First-principles data

La2RuAlO6 in R-3, (11-20) surface plane, 11.1 Å slab
functional: SevenNet-0 (machine-learned potential)
E_surf: 0.96 J m-2

Zn4SSe3 in Cm, (010) surface plane, 7.9 Å slab
functional: DFT (PBEsol)
E_surf: 0.42 J m-2

MgInBr3 in Pnma, (001) surface plane, 22.7 Å slab
functional: PET-OMAD-S (machine-learned potential)
E_surf: 0.08 J m-2

CoCuAl3 in R3m, (11-20) surface, 6.8 Å film
functional: hybrid DFT (HSE06)
remark: doubtful: it includes the strain energy of another functional's geometry
E_surf: 1.19 J m-2

CdHg4SSe4 in Imm2, (010) surface, 6.5 Å film
functional: hybrid DFT (HSE06)
remark: doubtful: it includes the strain energy of another functional's geometry
E_surf: 0.22 J m-2

Sr6Pt2Au in P-31m, (11-20) surface plane, 14.8 Å slab
functional: r²SCAN+SOC
remark: doubtful: it includes the strain energy of another functional's geometry
E_surf: 0.63 J m-2

AuBi in Fm-3m, (110) surface, 6.2 Å film
functional: r²SCAN+SOC
E_surf: 0.48 J m-2

ThCd2 in P6/mmm, (11-20) surface plane, 12.5 Å slab
functional: DFT (PBEsol)
E_surf: 1.08 J m-2

Zr3Ir2RhGa3 in P-62m, (10-10) surface plane, 12.4 Å slab
functional: hybrid DFT (HSE06)
remark: doubtful: it includes the strain energy of another functional's geometry
E_surf: 2.25 J m-2

Zr5In in Cmmm, (100) surface plane, 8.8 Å slab
functional: r²SCAN+D3(BJ)
E_surf: 1.89 J m-2

CoPtNi3 in I4mm, (110) surface plane, 3.6 Å slab
functional: hybrid DFT (HSE06)
remark: doubtful: it includes the strain energy of another functional's geometry
E_surf: 1.69 J m-2

MgZnSe2 in Pmn2_1, (100) surface plane, 10.2 Å slab
functional: DFT (PBEsol)
E_surf: 0.45 J m-2